Computed values

compound	space group	case	measured	theory	remark	result
InNO4	P3221	-1% uniaxial strain along [11-20]	-	HSE06@PBE	-	calculated band gap 3.4 eV
HfSnS4	P-4m2	-	-	DFT (LDA)	doubtful	DOS near E_F (about ±0.2 eV) 0.128 states/eV per atom
Au7Cu	C2/m	+2% biaxial strain in the (100) plane	-	MACE-MPA-0 (machine-learned potential)	-	volume per atom 18 Å³ per atom
CaNiSi2O6	C2/c	-1% uniaxial strain along [001]	-	DFT-r2SCAN	-	maximum site-projected spin moment 1.712 μ_B
Ge2Sn2S3Se	Cm	-	-	DFT (LDA)	-	volume per atom 22 Å³ per atom
Sr3HfTiO7	I4mm	-	-	DFT-PBEsol	-	m_e* 0.65 mₑ
wurtzite Si0.5Ge0.5	-	-	Si0.5Ge0.5 (alloy, amorphous): optical gap 1.45 eV (film, hydrogenated a-Si,Ge:H, about 50 at.% Ge, glow discharge, Tauc plot)	GFN1-xTB (tight binding)	-	calculated band gap 0.5 eV
1T-SnSSe	-	+1% biaxial strain in the (0001) plane, other dimensions held	-	PET-OMAD-S+D3(BJ) (machine-learned potential)	-	E_strain 2.128 meV/atom; mean in-plane normal stress in the tension-positive convention 1.482 GPa
ordered WS0.25Se1.75	P3m1	+2% biaxial strain in the (0001) plane, other dimensions held	-	PET-OMAD-S+D3(BJ) (machine-learned potential)	-	E_strain 12.35 meV/atom; mean in-plane normal stress in the tension-positive convention 5.114 GPa
AuLaTe2	R-3m	-	-	DFT-PBE	-	ρ_calc 7.925 g/cm3; mean distance to the closest neighbouring atom 3.119 Å; lattice constant a 4.654 Å; lattice parameter c 19.81 Å; Au-site bond length averaged over the 6 nearest neighbours 3.082 Å
MgCdNF	P3m1	at 6 GPa	-	DFT (LDA)	without LO-TO splitting	highest Γ-point phonon frequency 590 cm-1
Sc2Ag5Al	R-3m	-2% uniaxial strain along [11-20]	-	DFT-PBE	-	DOS near E_F (about ±0.2 eV) 0.610 states/eV per atom; E_strain 1.043 meV/atom; uniaxial stress (+ tensile, − compressive) -0.743 GPa